We ran r2SCAN on r2SCAN+rVV10 geometries on wurtzite GaN with Sc on an Ga site and O on an N site, paired, at the 180° domain wall on (10-10) (IDB* zigzag inversion boundary, net charge +1 on the defect, crystal coordinates (0.333, 0.667, 0) and (0.333, 0.667, -0.5) in the non-polar parent cell, defect density on the wall 1 per 99 Å², wall moving as a whole flat front) (remark: not checked against measurements; uncorrected for its images' field, which can attract the wall) and found that its barrier for the wall to step through the defect (easier direction) is 3.289 eV, its barrier for the wall to step through the defect (harder direction) is 3.361 eV, its highest overall climb for the wall to pass the defect (easier direction) is 3.470 eV and its highest overall climb for the wall to pass the defect (harder direction) is 3.719 eV.

When V replacing a host Nb atom at the 180° domain wall lying in the (11-20) plane of ferroelectric LiNbO3 (R3c) (Y-type wall, q = 0, defect at (0.5, 0.5, 0.5) in the rhombohedral cell of the paraelectric parent, 82 Å² of wall per defect) is calculated with HSE06 on r2SCAN+rVV10 geometries (remark: not checked against measurements), the barrier for the wall to step through the defect (easier direction) is 0.377 eV, the barrier for the wall to step through the defect (harder direction) is 0.378 eV, the highest overall climb for the wall to pass the defect (easier direction) is 0.532 eV, the highest overall climb for the wall to pass the defect (harder direction) is 0.534 eV and the barrier for the same area of wall without the defect is 0.219 eV.

We ran r2SCAN+rVV10 on a proton sitting on O at the 180° domain wall parallel to (100) in the polar orthorhombic Pca2₁ phase of ZrO2 (3-coordinate O site, defect at (0.25, 0.75, 0.25) of the nonpolar prototype cell, charge state +1, one per 51 Å² of a wall that preserves the tetragonal pattern and polar-layer registry and moves with each O staying in its cation tetrahedron) (remark: not checked against measurements; the fixed cell favours places midway through a step; depends on the cell's width; a lower path may be missing; uncorrected for its images' field, which can attract the wall) and found that its barrier for the wall to step through the defect (easier direction) is 0.576 eV, its barrier for the wall to step through the defect (harder direction) is 0.663 eV, its highest overall climb for the wall to pass the defect (easier direction) is 0.734 eV and its highest overall climb for the wall to pass the defect (harder direction) is 0.740 eV.

We ran r2SCAN+rVV10 on wurtzite AlN with O replacing N at the 180° domain wall on (21-30) (IDB* with kinks every 2½ cells, wall stepping by motion of these kinks, -2% biaxial strain perpendicular to the polar axis, charge state +1, one defect per 81 Å² of wall area) (remark: not checked against measurements; uncorrected for its images' field, which can attract the wall) and found that its barrier for the wall to step through the defect (easier direction) is 1.077 eV, its barrier for the wall to step through the defect (harder direction) is 1.080 eV, its highest overall climb for the wall to pass the defect (easier direction) is 1.413 eV and its highest overall climb for the wall to pass the defect (harder direction) is 1.459 eV.

When wurtzite AlN with Ce replacing Al at the 180° domain wall on (11-20) (armchair inversion domain boundary, defect charge state +1, one defect per 107 Å² of wall area, wall kept planar as it moves) is calculated with r2SCAN+rVV10 (remark: not checked against measurements; uncorrected for its images' field, which can attract the wall), the barrier for the wall to step through the defect (easier direction) is 1.589 eV, the barrier for the wall to step through the defect (harder direction) is 1.589 eV, the highest overall climb for the wall to pass the defect (easier direction) is 2.123 eV and the highest overall climb for the wall to pass the defect (harder direction) is 2.150 eV.

We ran PBEsol on r2SCAN+rVV10 geometries on H⁺ bonded to O at the 180° (21-30) domain wall in wurtzite ZnO (IDB* wall with one kink per 2.5 unit cells, moving by kink propagation, q = +1, wall area per defect 89 Å²) (remark: not checked against measurements; the defect partly reverses its neighbours; uncorrected for its images' field, which can attract the wall) and found that its barrier for the wall to step through the defect (easier direction) is 0.597 eV, its barrier for the wall to step through the defect (harder direction) is 0.597 eV, its highest overall climb for the wall to pass the defect (easier direction) is 0.842 eV and its highest overall climb for the wall to pass the defect (harder direction) is 0.882 eV.

We ran LDA on r2SCAN+rVV10 geometries on a N-site vacancy defect within a 180° ferroelectric domain wall lying in the (21-30) plane of wurtzite GaN (IDB* wall with one kink per 2.5 unit cells, moving by kink propagation, q = +3, wall area per defect 87 Å²) (remark: not checked against measurements; one structure has almost no gap; uncorrected for its images' field, which can attract the wall) and found that its barrier for the wall to step through the defect (easier direction) is 0.428 eV, its barrier for the wall to step through the defect (harder direction) is 0.440 eV, its highest overall climb for the wall to pass the defect (easier direction) is 1.603 eV and its highest overall climb for the wall to pass the defect (harder direction) is 1.604 eV.

We ran PBEsol on r2SCAN+rVV10 geometries on W in place of Nb at the 180° domain wall on (11-20) in R3c LiNbO3 (the Y wall, charge +1, defect at (0, 0, 0) of the non-polar parent's rhombohedral cell, one defect per 82 Å² of wall) (remark: not checked against measurements; uncorrected for its images' field, which can attract the wall) and found that its barrier for the wall to step through the defect (easier direction) is 0.193 eV, its barrier for the wall to step through the defect (harder direction) is 0.194 eV, its highest overall climb for the wall to pass the defect (easier direction) is 0.193 eV and its highest overall climb for the wall to pass the defect (harder direction) is 0.194 eV.

We ran HSE06 on r2SCAN+rVV10 geometries on Ce substituting for Hf at the 180° domain wall on (100) in ferroelectric orthorhombic (Pca2_1) HfO2 (tetragonal motif maintained across the boundary, polar layers not offset, defect with charge 0 at (0, 0, 0) in the paraelectric parent cell, 51 Å² of boundary per defect, boundary motion via O ions shifting inside their own cation tetrahedra) (remark: not checked against measurements; the fixed cell favours places midway through a step; depends on the cell's width) and found that its barrier for the wall to step through the defect (easier direction) is 0.081 eV, its barrier for the wall to step through the defect (harder direction) is 0.082 eV, its highest overall climb for the wall to pass the defect (easier direction) is 0.427 eV and its highest overall climb for the wall to pass the defect (harder direction) is 0.431 eV.

When La substituting for Hf at the 180° domain wall on (010) in ferroelectric orthorhombic (Pca2_1) Hf0.5Zr0.5O2 (cations ordered in alternating (001) layers, Pbca-type wall reversing the tetragonal pattern but keeping polar-layer registry, q = -1 defect on the (0, 0, 0) site of the paraelectric parent cell, one per 53 Å² of wall, switching path with O going through the cation plane) is calculated with HSE06 on r2SCAN+rVV10 geometries (remark: not checked against measurements; uncorrected for its images' field, which can attract the wall), the barrier for the wall to step through the defect (easier direction) is 0.891 eV, the barrier for the wall to step through the defect (harder direction) is 0.963 eV, the highest overall climb for the wall to pass the defect (easier direction) is 0.946 eV and the highest overall climb for the wall to pass the defect (harder direction) is 1.030 eV.

We ran HSE06 on r2SCAN+rVV10 geometries on N substituting for O at the 180° domain wall on (010) in ferroelectric orthorhombic (Pca2_1) Hf0.5Zr0.5O2 (with the tetragonal pattern reversed and the polar layers in register, which is locally Pbca, cations ordered in planes that alternate along c, at +1% biaxial strain across the polar axis, charge -1, defect at (0.25, 0.25, 0.25) of the non-polar parent's cell, 4-fold O site, one defect per 53 Å² of wall, wall moving with oxygen crossing the cation plane) (remark: not checked against measurements; uncorrected for its images' field, which can attract the wall) and found that its barrier for the wall to step through the defect (easier direction) is 0.898 eV, its barrier for the wall to step through the defect (harder direction) is 0.930 eV, its highest overall climb for the wall to pass the defect (easier direction) is 0.967 eV and its highest overall climb for the wall to pass the defect (harder direction) is 1.008 eV.

We ran r2SCAN+rVV10 on K_Pb at the 180° (100) domain wall in tetragonal PbTiO3 (under SrTiO3 epitaxial constraint on a and b, charge state -1, defect at (0, 0, 0) in paraelectric-cell coordinates, wall area per defect 65 Å², wall advancing as a flat plane) (remark: not checked against measurements; uncorrected for its images' field, which can attract the wall) and found that its barrier for the wall to step through the defect (easier direction) is 0.241 eV, its barrier for the wall to step through the defect (harder direction) is 0.387 eV, its highest overall climb for the wall to pass the defect (easier direction) is 0.493 eV and its highest overall climb for the wall to pass the defect (harder direction) is 0.493 eV.

When a pair of scandium atoms replacing aluminum at the 180-degree domain wall on (10-10) in wurtzite AlN (IDB* zigzag inversion boundary, net charge 0 on the defect, crystal coordinates (0.333, 0.667, 0) and (0.333, -0.333, 0) in the non-polar parent cell, defect density on the wall 1 per 93 Å², wall moving as a whole flat front) is calculated with HSE06 on r2SCAN+rVV10 geometries (remark: not checked against measurements), the barrier for the wall to step through the defect (easier direction) is 2.959 eV, the barrier for the wall to step through the defect (harder direction) is 3.149 eV, the highest overall climb for the wall to pass the defect (easier direction) is 3.178 eV, the highest overall climb for the wall to pass the defect (harder direction) is 3.206 eV and the barrier for the same area of wall without the defect is 3.071 eV.

When Al substituting for Hf at the 180° domain wall on (010) in ferroelectric orthorhombic (Pca2_1) HfO2 (with the tetragonal pattern reversed and the polar layers in register, which is locally Pbca, charge -1, defect at (0, 0, 0) of the non-polar parent's cell, one defect per 53 Å² of wall, wall moving with oxygen staying in its cation tetrahedron) is calculated with HSE06 on r2SCAN+rVV10 geometries (remark: not checked against measurements; uncorrected for its images' field, which can attract the wall), the barrier for the wall to step through the defect (easier direction) is 1.525 eV, the barrier for the wall to step through the defect (harder direction) is 1.784 eV, the highest overall climb for the wall to pass the defect (easier direction) is 1.945 eV and the highest overall climb for the wall to pass the defect (harder direction) is 1.945 eV.

We ran r2SCAN on r2SCAN+rVV10 geometries on Ge in place of Zr at the 180° domain wall on (010) in polar orthorhombic (Pca21) ZrO2 (with the tetragonal pattern kept and the polar layers in register, charge 0, defect at (0, 0, 0) of the non-polar parent's cell, one defect per 54 Å² of wall, wall moving with oxygen staying in its cation tetrahedron) (remark: not checked against measurements; the wall slides freely from some places) and found that its barrier for the wall to step through the defect (easier direction) is 0.004 eV, its barrier for the wall to step through the defect (harder direction) is 0.260 eV, its highest overall climb for the wall to pass the defect (easier direction) is 0.724 eV and its highest overall climb for the wall to pass the defect (harder direction) is 0.724 eV.

When F replacing a host O atom at the 180° domain wall lying in the (11-20) plane of ferroelectric LiNbO3 (R3c) (Y-type wall, q = +1, defect at (0.875, 0.25, 0.625) in the rhombohedral cell of the paraelectric parent, 82 Å² of wall per defect) is calculated with LDA on r2SCAN+rVV10 geometries (remark: not checked against measurements; uncorrected for its images' field, which can attract the wall), the barrier for the wall to step through the defect (easier direction) is 0.068 eV, the barrier for the wall to step through the defect (harder direction) is 0.084 eV, the highest overall climb for the wall to pass the defect (easier direction) is 0.194 eV and the highest overall climb for the wall to pass the defect (harder direction) is 0.231 eV.

When F_O at the 180° (100) domain wall in tetragonal PbTiO3 (under SrTiO3 epitaxial constraint on a and b, charge state +1, defect at (0, 0.5, 0.5) in paraelectric-cell coordinates, wall area per defect 65 Å², wall advancing as a flat plane) is calculated with LDA on r2SCAN+rVV10 geometries (remark: not checked against measurements; uncorrected for its images' field, which can attract the wall; may not be converged with the cell's length), the barrier for the wall to step through the defect (easier direction) is 0.343 eV, the barrier for the wall to step through the defect (harder direction) is 0.401 eV, the highest overall climb for the wall to pass the defect (easier direction) is 0.442 eV and the highest overall climb for the wall to pass the defect (harder direction) is 0.442 eV.

We ran PBEsol on r2SCAN+rVV10 geometries on a vacancy of O at the 180° domain wall on (11-20) in R3c LiNbO3 (Y-type wall, q = +2, defect at (0.625, 0.875, 0.25) in the rhombohedral cell of the paraelectric parent, 82 Å² of wall per defect) (remark: not checked against measurements; uncorrected for its images' field, which can attract the wall) and found that its barrier for the wall to step through the defect (easier direction) is 0.138 eV, its barrier for the wall to step through the defect (harder direction) is 0.256 eV, its highest overall climb for the wall to pass the defect (easier direction) is 0.318 eV and its highest overall climb for the wall to pass the defect (harder direction) is 0.342 eV.

When wurtzite AlN with Lu replacing Al at the 180° domain wall on (11-20) (armchair inversion domain boundary, defect charge state 0, one defect per 107 Å² of wall area, wall kept planar as it moves) is calculated with LDA on r2SCAN+rVV10 geometries (remark: not checked against measurements), the barrier for the wall to step through the defect (easier direction) is 1.762 eV, the barrier for the wall to step through the defect (harder direction) is 1.762 eV, the highest overall climb for the wall to pass the defect (easier direction) is 2.015 eV, the highest overall climb for the wall to pass the defect (harder direction) is 2.015 eV and the barrier for the same area of wall without the defect is 1.946 eV.

We ran LDA on r2SCAN+rVV10 geometries on wurtzite AlN with C replacing N at the 180° domain wall on (10-10) (zigzag wall with the IDB* structure, biaxial strain ⊥ c = +4%, q = -1, wall area 94 Å²/defect, wall planarity enforced during motion) (remark: not checked against measurements; uncorrected for its images' field, which can attract the wall) and found that its barrier for the wall to step through the defect (easier direction) is 1.699 eV, its barrier for the wall to step through the defect (harder direction) is 1.729 eV, its highest overall climb for the wall to pass the defect (easier direction) is 1.879 eV and its highest overall climb for the wall to pass the defect (harder direction) is 1.908 eV.

When wurtzite AlN with Sc on an Al site and O on an N site, paired, at the 180° domain wall on (21-30) (kinked IDB*, kink spacing 2½ cells, migrating by kink motion, charge state +1, defect at fractional coordinates (0.333, 0.667, 0) and (0.667, 0.333, 0) of the nonpolar parent cell, one defect per 82 Å² of wall) is calculated with r2SCAN+rVV10 (remark: not checked against measurements; uncorrected for its images' field, which can attract the wall), the barrier for the wall to step through the defect (easier direction) is 0.375 eV, the barrier for the wall to step through the defect (harder direction) is 0.377 eV, the highest overall climb for the wall to pass the defect (easier direction) is 1.300 eV and the highest overall climb for the wall to pass the defect (harder direction) is 1.308 eV.

When wurtzite ZnO with Ga replacing Zn at the 180° domain wall on (21-30) (IDB* wall with one kink per 2.5 unit cells, moving by kink propagation, q = +1, wall area per defect 89 Å²) is calculated with HSE06 on r2SCAN+rVV10 geometries (remark: not checked against measurements; uncorrected for its images' field, which can attract the wall), the barrier for the wall to step through the defect (easier direction) is 0.566 eV, the barrier for the wall to step through the defect (harder direction) is 0.567 eV, the highest overall climb for the wall to pass the defect (easier direction) is 0.573 eV and the highest overall climb for the wall to pass the defect (harder direction) is 0.634 eV.

When Mg in place of Al at the 180° domain wall on (11-20) in wurtzite AlN (the armchair inversion boundary, charge -1, one defect per 107 Å² of wall, wall moving held flat) is calculated with HSE06 on r2SCAN+rVV10 geometries (remark: not checked against measurements; uncorrected for its images' field, which can attract the wall), the barrier for the wall to step through the defect (easier direction) is 1.916 eV, the barrier for the wall to step through the defect (harder direction) is 1.916 eV, the highest overall climb for the wall to pass the defect (easier direction) is 2.062 eV and the highest overall climb for the wall to pass the defect (harder direction) is 2.062 eV.

We ran r2SCAN+rVV10 on Be in place of Al at the 180° domain wall on (10-10) in wurtzite AlN (the zigzag inversion boundary IDB*, charge -1, one defect per 93 Å² of wall, wall moving held flat) (remark: not checked against measurements; uncorrected for its images' field, which can attract the wall) and found that its barrier for the wall to step through the defect (easier direction) is 2.770 eV, its barrier for the wall to step through the defect (harder direction) is 2.966 eV, its highest overall climb for the wall to pass the defect (easier direction) is 3.268 eV and its highest overall climb for the wall to pass the defect (harder direction) is 3.268 eV.